CaCO3 [P321], holes
functional: r²SCAN + spin-orbit coupling
Seebeck coefficient at 600 K (doping 1e+18 per cm³): 832 μV/K
Seebeck coefficient at 600 K (doping 1e+19 per cm³): 634 μV/K
Seebeck coefficient at 600 K (doping 1e+20 per cm³): 436 μV/K
Seebeck coefficient at 600 K (doping 1e+21 per cm³): 240 μV/K

C3H4KN7O [P21], electrons
functional: r²SCAN + spin-orbit coupling
remark: The electrons are so heavy that they may hop rather than move in bands, which the calculation assumes
Seebeck coefficient at 600 K (doping 1e+18 per cm³): -772 μV/K
Seebeck coefficient at 600 K (doping 1e+19 per cm³): -574 μV/K
Seebeck coefficient at 600 K (doping 1e+20 per cm³): -376 μV/K
Seebeck coefficient at 600 K (doping 1e+21 per cm³): -182 μV/K